With ωB97M-V//r²SCAN+rVV10, we obtain for the reaction O-H* + HfCp(OMe)3 → O-Hf(C5H5)(OMe)2* + MeOH (HfCp(OMe)3 = (cyclopentadienyl)trimethoxohafnium) at a full inhibitor layer of aniline (bound by aniline + OH* → C6H6N* + H2O; 4.2 per nm²) on amorphous HfO₂ surface with an OH density of 6.7 nm⁻² (1.19 nm² supercell) (remark: not checked against measurements; a surface atom is drawn up, over an unknown barrier; an unconfirmed saddle; one patch of a glass that a learned potential made) a ΔE_TS (vs. separated reactants) of 1.59 eV, a reaction barrier from the adsorbed state of 2.41 eV and a shift of the transition-state energy by the inhibitor, inhibited less uninhibited surface, each at its best site of 3.65 eV.

Calculations on MoOCl4 adsorbed on (101)-oriented α-cristobalite SiO₂ capped with 4.9 NH₂ per nm² of surface (1.63 nm² slab cell, gas phase at 10 Pa) with transition-state theory on optB88-vdW//r²SCAN+rVV10 (remark: not checked against measurements; the slab has a lower form; the surface is metastable, as it has a lower form) yield a log10 of the equilibrium fractional coverage of the molecular (non-dissociated) precursor state at 250 °C, ignoring its reactions of -1.9.

Calculations on the reaction [C6H6N]* + Ru(cymene)(chd) → [C6H6N]Ru(cymene)* + chd (Ru(cymene)(chd) = (1,3-cyclohexadiene)(p-cymene)ruthenium) at a full inhibitor layer of aniline (bound by aniline → C6H6N* + ½ H2; 4.5 per nm²), less one molecule per cell, on bare (100) face of TiN (1.78 nm² slab cell, gas phase at 10 Pa) with transition-state theory on rev-vdW-DF2//r²SCAN+rVV10 (remark: not checked against measurements; a spectator ligand has slipped on or left its metal; an unconfirmed saddle; with estimated vibrations) yield a log10 of the reactive sticking coefficient at 250 °C of -25.9.

With transition-state theory on rev-vdW-DF2//r²SCAN+rVV10, we obtain for the reaction [C3H2N2]H* + Hf(NMe2)4 → [C3H2N2]Hf(NMe2)3* + HNMe2 (Hf(NMe2)4 = tetrakis(dimethylamido)hafnium) at a full inhibitor layer of imidazole (bound by imidazole → C3H3N2* + ½ H2; 6.1 per nm²) on clean W(110) surface (1.48 nm² slab cell, gas phase at 10 Pa) (remark: not checked against measurements; with estimated vibrations) a base-10 logarithm of the per-site net rate in s⁻¹ at 150 °C, assuming no competing reactions of -16.5, a base-10 logarithm of the per-site net rate in s⁻¹ at 250 °C, assuming no competing reactions of -14.7 and a base-10 logarithm of the per-site net rate in s⁻¹ at 350 °C, assuming no competing reactions of -13.4.